| Formula | Case | Theory | Remark | Rotationally averaged electronic polarisability in the static limit [Å³] |
|---|---|---|---|---|
| gaseous SiO(OH) | name: hydroxooxosilicon | ωB97M-V without VV10//ωB97X-D3(BJ) | not checked against measurements | 5.32 |